formula, symmetry, system, method, remark, E_vac − E_F [eV]
Ag5Cu(010), Cm, 5.6 Å film, PBEsol, -, 4.31
Au4CuPd3(010), C2/m, 10.0 Å film, HSE06, -, 5.16
BCoNSc(100), P4/nmm, 4.9 Å film, LDA, -, 4.30
AgAl6(11-20), R-3m, 4.3 Å film, HSE06, -, 4.22
lead dioxide (PbO2), Pnma, "(100) surface plane, 12.2 Å film", PBEsol, -, 6.95
AgCr2S4(001), C2/m, 5.3 Å film, PBEsol, -, 5.47
Nb3Ti4(101), I4/mmm, 9.7 Å film, HSEsol, -, 3.58
Al2GaV5, -, "(100)-oriented film, about 9 Å thick ({110} on the underlying tetragonal axes), with Mg for the outermost Al", PBEsol, -, 4.22
AlInSe2(100), I4/mcm, 8.1 Å film, HSE06, -, 5.20
As2CoMo(10-10), P6_3/mmc, 14.8 Å film, PBEsol, -, 4.84
Al3Co2Pd(110), P4/mmm, 7.9 Å film, HSE06, doubtful, 4.80
InRh2Zr2(100), P4/mbm, 7.5 Å film, optB88-vdW, -, 3.34